RaCa2Sb2 [P-3m1], S substituting for Sb, 1 in 12 | DFT (r2SCAN) | lattice constant a: 5.173 Å | lattice constant c: 8.592 Å | mean distance from the doped site to its 4 nearest neighbours: 2.904 Å | change in volume per atom: -1.952 %